DFT results

We ran DFT (r2SCAN) on a Hg-for-Ga substitution (next to 1 As and 3 Sb) in Ga$_{3}$PAsSb (space group P3m1) (substitution level 1/12) and found that its density of states within about 0.4 eV of the Fermi level is 0.092 states/eV per atom.
When the (100) surface of WMo (space group Cmmm) (4.7 Å film) is calculated with DFT (LDA), the calculated band gap is 0.0 eV.
We ran PET-OMat-S (machine-learned potential) on Cs2TiCl3Br3 (space group R3m) and found that its lowest optical phonon at the zone centre (negative if imaginary) is 29.18 cm⁻¹.
We ran SevenNet-0 (machine-learned potential) on the Nb$_{5}$CN$_{4}$ (110) surface (space group I4/m) (thickness t = 9.9 Å) and found that its surface energy is 1.1 J/m2.
We ran vdW-DF-cx on Ba$_{3}$NP (space group Pm$\bar{3}$m) and found that its highest zone-centre vibration of the computed cell is 396.9 cm⁻¹.
We ran HSE06@PBE on the wurtzite aluminium phosphide (11$\bar{2}$0) surface (thickness t = 11.7 Å) and found that its electron affinity is 3.6 eV.
We ran DFT (LDA) on the TiWO$_{4}$ (010) surface (space group Cmmm) (thickness t = 3.5 Å) and found that its calculated band gap is 0.0 eV.
When the (11-20) surface of MgZnO2 (space group P3m1) (4.9 Å film) is calculated with DFT-PBEsol, the ionization energy is 5.7 eV.
We ran rVV10 on a sheet of MoSeTe (space group P63mc) (4 layers) and found that its mean distance to the nearest neighbour is 2.642 Å, its height between the outermost atoms is 24.02 Å and its mean spacing of the layers is 6.834 Å.
When neutral interstitial O in Ag$_{5}$O$_{6}$I (space group R$\bar{3}$c) (24-site supercell, all Δμ = 0 relative to the elemental phases) is calculated with DFT (LDA) (remark: doubtful: it includes the strain energy of another functional's geometry), the formation energy is 0.4 eV.
When Nb$_{14}$TaC$_{6}$N$_{9}$ (space group Cm) is calculated with DFT-PBE, the density of states within about 0.4 eV of the Fermi level is 0.451 states/eV per atom.
We ran DFT-PBE on the (001) surface of Co2Cu (space group C2/m) (11.3 Å film) and found that its mean distance to the nearest neighbour is 2.425 Å, its distance between the film's outermost nuclei is 9.507 Å and its shortest distance between two atoms is 2.363 Å.